Relaxed structures from a DFT study of cyclo[CCCHCHCHCH] adsorbed on Si/Ti-terminated C54-TiSi2(131) (axes a < b < c)

They can include metastable forms and reference structures, such as a clean host or a free molecule. Learned potentials proposed many of the starting structures, and made any amorphous part.

A slab (C6H4Si48Ti24), relaxed in rev-vdW-DF2 with the first 36 atoms held:
82
Lattice="11.2998 0 0 -0.3276 9.7828 0 0 0 25" pbc="T T F"
Ti 2.534 0.134 6.02
Si -0.004 1.211 6
Si 8.731 2.317 6.04
Ti 6.192 3.394 6.02
Si 3.653 4.472 6
Si 1.088 5.578 6.04
Ti 9.849 6.655 6.02
Si 7.311 7.733 6
Si 4.746 8.839 6.04
Si 6.667 0.95 6.575
Si 4.103 2.057 6.615
Ti 1.564 3.134 6.596
Si 10.325 4.211 6.575
Si 7.76 5.317 6.615
Ti 5.221 6.395 6.596
Si 2.682 7.472 6.575
Si 0.117 8.578 6.615
Ti 8.879 9.656 6.596
Si 4.083 0.167 8.302
Si 1.518 1.274 8.342
Ti 10.279 2.351 8.322
Si 7.74 3.428 8.302
Si 5.175 4.535 8.342
Ti 2.636 5.612 8.322
Si 0.098 6.689 8.302
Si 8.832 7.796 8.342
Ti 6.294 8.873 8.322
Si 8.189 1.013 8.918
Ti 5.651 2.09 8.898
Si 3.112 3.168 8.878
Si 0.547 4.274 8.918
Ti 9.308 5.351 8.898
Si 6.769 6.428 8.878
Si 4.204 7.535 8.918
Ti 1.666 8.612 8.898
Si 10.427 9.69 8.878
Si 5.632 0.221 10.618
Si 0.493 2.396 10.599
Si 4.155 5.659 10.617
Si 7.83 8.905 10.615
Ti 3.03 1.339 10.718
Si 9.247 3.537 10.7
Ti 6.699 4.596 10.681
Si 1.602 6.78 10.696
Ti 10.355 7.849 10.677
Ti 9.724 1.046 11.212
Si 7.238 2.149 11.168
Si 10.881 5.413 11.185
Ti 5.75 7.547 11.205
Si 3.241 8.662 11.156
Si 4.606 3.267 11.298
Ti 2.088 4.282 11.296
Si 8.269 6.514 11.275
Si 0.614 9.777 11.286
Si 4.774 1.187 12.693
Ti 7.146 0.273 12.876
Ti 10.774 3.548 12.894
Ti 3.133 6.877 12.893
Si 8.313 4.538 12.95
Si 5.687 5.755 13.016
Si 0.679 7.859 12.967
Si 9.304 8.986 12.964
Si 1.832 2.429 13.065
Si 3.677 4.506 13.403
Si 11.181 1.058 13.5
Si 8.725 2.126 13.52
Ti 6.19 3.206 13.493
Si 1.015 5.454 13.51
Ti 9.85 6.53 13.452
Si 7.282 7.578 13.513
Ti 2.298 9.775 13.451
Si 4.841 8.565 13.568
C 2.959 2.176 14.613
C 3.975 3.203 14.694
C 2.977 1.137 15.563
C 5.02 3.086 15.64
H 2.098 0.472 15.687
H 5.697 3.938 15.83
C 4.054 1.014 16.477
C 5.069 1.958 16.498
H 4.076 0.172 17.171
H 5.892 1.858 17.207

A slab (C6H4Si48Ti24), relaxed in rev-vdW-DF2 with the first 36 atoms held:
82
Lattice="11.2998 0 0 -0.3276 9.7828 0 0 0 25" pbc="T T F"
Ti 2.534 0.134 6.02
Si -0.004 1.211 6
Si 8.731 2.317 6.04
Ti 6.192 3.394 6.02
Si 3.653 4.472 6
Si 1.088 5.578 6.04
Ti 9.849 6.655 6.02
Si 7.311 7.733 6
Si 4.746 8.839 6.04
Si 6.667 0.95 6.575
Si 4.103 2.057 6.615
Ti 1.564 3.134 6.596
Si 10.325 4.211 6.575
Si 7.76 5.317 6.615
Ti 5.221 6.395 6.596
Si 2.682 7.472 6.575
Si 0.117 8.578 6.615
Ti 8.879 9.656 6.596
Si 4.083 0.167 8.302
Si 1.518 1.274 8.342
Ti 10.279 2.351 8.322
Si 7.74 3.428 8.302
Si 5.175 4.535 8.342
Ti 2.636 5.612 8.322
Si 0.098 6.689 8.302
Si 8.832 7.796 8.342
Ti 6.294 8.873 8.322
Si 8.189 1.013 8.918
Ti 5.651 2.09 8.898
Si 3.112 3.168 8.878
Si 0.547 4.274 8.918
Ti 9.308 5.351 8.898
Si 6.769 6.428 8.878
Si 4.204 7.535 8.918
Ti 1.666 8.612 8.898
Si 10.427 9.69 8.878
Si 0.511 2.398 10.613
Si 4.165 5.646 10.628
Si 7.824 8.904 10.607
Si 5.6 0.244 10.671
Ti 3.049 1.333 10.66
Si 9.246 3.515 10.679
Si 1.594 6.785 10.673
Ti 10.362 7.854 10.665
Ti 6.691 4.602 10.751
Ti 9.74 1.031 11.164
Si 7.225 2.133 11.177
Ti 2.07 4.305 11.245
Si 10.867 5.406 11.159
Si 3.239 8.679 11.164
Si 0.631 9.781 11.242
Si 8.267 6.53 11.29
Ti 5.749 7.552 11.267
Si 4.608 3.267 11.381
Ti 3.12 6.835 12.844
Ti 7.145 0.249 12.871
Si 4.685 1.243 12.857
Ti 10.814 3.544 12.879
Si 8.38 4.504 12.886
Si 0.675 7.825 12.905
Si 2.04 2.419 12.978
Si 9.306 9.025 12.967
Si 5.501 5.921 13.305
Ti 9.855 6.524 13.421
Ti 2.229 9.766 13.432
Si 11.249 1.06 13.455
Si 8.836 2.047 13.469
Si 7.377 7.569 13.501
Si 3.307 4.457 13.646
Si 1.016 5.465 13.558
Si 4.738 8.638 13.571
Ti 6.329 3.102 13.656
C 4.607 3.934 14.914
C 5.709 4.862 14.853
H 3.982 1.936 15.504
C 4.81 2.649 15.468
C 6.954 4.508 15.461
H 7.762 5.24 15.508
C 6.089 2.261 15.92
C 7.143 3.209 15.958
H 6.261 1.242 16.269
H 8.118 2.911 16.349

A slab (C6H4Si48Ti24), relaxed in rev-vdW-DF2 with the first 36 atoms held:
82
Lattice="11.2998 0 0 -0.3276 9.7828 0 0 0 25" pbc="T T F"
Ti 2.534 0.134 6.02
Si -0.004 1.211 6
Si 8.731 2.317 6.04
Ti 6.192 3.394 6.02
Si 3.653 4.472 6
Si 1.088 5.578 6.04
Ti 9.849 6.655 6.02
Si 7.311 7.733 6
Si 4.746 8.839 6.04
Si 6.667 0.95 6.575
Si 4.103 2.057 6.615
Ti 1.564 3.134 6.596
Si 10.325 4.211 6.575
Si 7.76 5.317 6.615
Ti 5.221 6.395 6.596
Si 2.682 7.472 6.575
Si 0.117 8.578 6.615
Ti 8.879 9.656 6.596
Si 4.083 0.167 8.302
Si 1.518 1.274 8.342
Ti 10.279 2.351 8.322
Si 7.74 3.428 8.302
Si 5.175 4.535 8.342
Ti 2.636 5.612 8.322
Si 0.098 6.689 8.302
Si 8.832 7.796 8.342
Ti 6.294 8.873 8.322
Si 8.189 1.013 8.918
Ti 5.651 2.09 8.898
Si 3.112 3.168 8.878
Si 0.547 4.274 8.918
Ti 9.308 5.351 8.898
Si 6.769 6.428 8.878
Si 4.204 7.535 8.918
Ti 1.666 8.612 8.898
Si 10.427 9.69 8.878
Ti 3.05 1.307 10.647
Si 0.503 2.381 10.641
Si 4.166 5.658 10.617
Si 7.847 8.944 10.629
Si 5.598 0.247 10.66
Si 9.242 3.523 10.689
Ti 6.693 4.596 10.679
Si 1.612 6.772 10.676
Ti 10.359 7.842 10.689
Si 7.179 2.146 11.151
Ti 2.089 4.302 11.212
Si 10.879 5.391 11.198
Ti 5.752 7.576 11.197
Si 3.252 8.648 11.16
Si 0.66 9.742 11.198
Si 4.579 3.271 11.272
Si 8.257 6.544 11.252
Ti 9.715 1.088 11.406
Ti 7.139 0.28 12.887
Si 4.684 1.28 12.872
Si 2.051 2.415 12.89
Si 8.268 4.603 12.866
Ti 3.137 6.808 12.885
Si 0.678 7.815 12.944
Ti 10.774 3.511 12.957
Si 5.612 5.759 12.961
Si 9.319 8.945 13.015
Ti 6.137 3.292 13.402
Ti 2.273 9.743 13.395
Si 0.138 0.945 13.542
Si 3.61 4.332 13.493
Si 1.081 5.376 13.489
Ti 9.862 6.51 13.466
Si 7.262 7.567 13.483
Si 4.783 8.624 13.518
Si 8.544 2.263 13.602
C 11.01 2.077 15.01
C 9.736 2.699 15.022
H 1.611 1.89 16.062
C 0.618 2.35 16.068
C 9.413 3.599 16.072
H 8.44 4.102 16.073
C 0.264 3.195 17.105
C 10.306 3.827 17.107
H 0.971 3.39 17.914
H 10.041 4.509 17.917

A slab (C6H4Si48Ti24), relaxed in rev-vdW-DF2 with the first 36 atoms held:
82
Lattice="11.2998 0 0 -0.3276 9.7828 0 0 0 25" pbc="T T F"
Ti 2.534 0.134 6.02
Si -0.004 1.211 6
Si 8.731 2.317 6.04
Ti 6.192 3.394 6.02
Si 3.653 4.472 6
Si 1.088 5.578 6.04
Ti 9.849 6.655 6.02
Si 7.311 7.733 6
Si 4.746 8.839 6.04
Si 6.667 0.95 6.575
Si 4.103 2.057 6.615
Ti 1.564 3.134 6.596
Si 10.325 4.211 6.575
Si 7.76 5.317 6.615
Ti 5.221 6.395 6.596
Si 2.682 7.472 6.575
Si 0.117 8.578 6.615
Ti 8.879 9.656 6.596
Si 4.083 0.167 8.302
Si 1.518 1.274 8.342
Ti 10.279 2.351 8.322
Si 7.74 3.428 8.302
Si 5.175 4.535 8.342
Ti 2.636 5.612 8.322
Si 0.098 6.689 8.302
Si 8.832 7.796 8.342
Ti 6.294 8.873 8.322
Si 8.189 1.013 8.918
Ti 5.651 2.09 8.898
Si 3.112 3.168 8.878
Si 0.547 4.274 8.918
Ti 9.308 5.351 8.898
Si 6.769 6.428 8.878
Si 4.204 7.535 8.918
Ti 1.666 8.612 8.898
Si 10.427 9.69 8.878
Si 0.518 2.389 10.611
Si 4.19 5.634 10.612
Si 1.67 6.737 10.612
Si 7.824 8.912 10.591
Si 5.598 0.257 10.691
Ti 3.059 1.324 10.688
Si 9.238 3.53 10.692
Ti 6.704 4.592 10.677
Ti 10.377 7.85 10.688
Ti 9.72 1.043 11.24
Si 7.212 2.149 11.178
Ti 2.099 4.296 11.205
Si 10.886 5.41 11.167
Ti 5.756 7.554 11.174
Si 3.239 8.664 11.198
Si 4.609 3.253 11.295
Si 8.277 6.518 11.264
Si 0.644 9.781 11.295
Si 0.696 7.764 12.835
Si 9.16 8.897 12.827
Ti 7.148 0.283 12.9
Ti 10.779 3.572 12.863
Si 8.329 4.586 12.949
Ti 3.161 6.777 12.878
Si 4.7 1.278 12.977
Si 1.917 2.469 12.97
Si 5.601 5.728 12.962
Ti 6.2 3.273 13.445
Si 11.026 1.161 13.457
Si 8.662 2.213 13.548
Si 3.615 4.281 13.513
Si 1.115 5.333 13.491
Ti 9.879 6.541 13.467
Si 7.211 7.542 13.517
Si 4.812 8.605 13.456
Ti 2.251 9.73 13.621
C 0.627 8.577 14.611
C 0.652 0.195 14.768
H 2.027 7.012 15.278
C 1.797 8.086 15.303
C 1.563 1.04 15.489
H 1.328 2.101 15.603
C 2.705 8.948 15.942
C 2.778 0.548 16.001
H 3.632 8.542 16.351
H 3.499 1.228 16.457
